Computed values

r2SCAN+U+rVV10 run on FeI2(001) surface in C2/m, no. 12, top layer I, then Fe finished: cleavage energy = 14.5 meV/Å², mean in-plane tensile surface stress = 0.0 N/m